tetragonal yttrium oxyfluoride, (1 0 1) facet, outermost layer F, subsurface O; DFT (r2SCAN); F surface-atom displacement along the outward normal, referenced to the slab center -0.43 angstrom
ZrSi2O6 in C2/c, (110) surface, ending in O over ZrO; DFT (r2SCAN); O surface-atom displacement along the outward normal, referenced to the slab center 0.15 angstrom
Sr2FeNbO6 in Fm-3m, (111) surface, ending in half a plane of Fe over SrO3; r2SCAN+U; Fe surface-atom displacement along the outward normal, referenced to the slab center -0.40 angstrom
strontium erbium copper sulfide (SrErCuS<sub>3</sub>) in No. 63, (0 0 1) facet, outermost layer half a plane of SrCuS, subsurface S; DFT (r2SCAN); Sr surface-atom displacement along the outward normal, referenced to the slab center -0.68 angstrom; S surface-atom displacement along the outward normal, referenced to the slab center 0.05 angstrom; Cu surface-atom displacement along the outward normal, referenced to the slab center -0.30 angstrom
beta-ferrous sulfate, (0 1 1) facet, outermost layer half a plane of FeO<sub>2</sub>, subsurface O; r2SCAN+U; Fe surface-atom displacement along the outward normal, referenced to the slab center -0.93 angstrom; O surface-atom displacement along the outward normal, referenced to the slab center 0.07 angstrom
rock-salt yttrium monoselenide, (1 1 0) facet, outermost layer half a plane of YSe, subsurface YSe; DFT (r2SCAN); Y surface-atom displacement along the outward normal, referenced to the slab center -0.39 angstrom; Se surface-atom displacement along the outward normal, referenced to the slab center 0.15 angstrom
gadolinium monosilicide in No. 62, (1 0 0) facet, outermost layer Gd, subsurface Si; DFT (r2SCAN); Gd surface-atom displacement along the outward normal, referenced to the slab center -0.16 angstrom
lanthanum copper silicide (LaCuSi) in No. 194, (10-12) facet, outermost layer CuSi, subsurface 2 La; DFT (r2SCAN); Cu surface-atom displacement along the outward normal, referenced to the slab center -0.24 angstrom; Si surface-atom displacement along the outward normal, referenced to the slab center -0.26 angstrom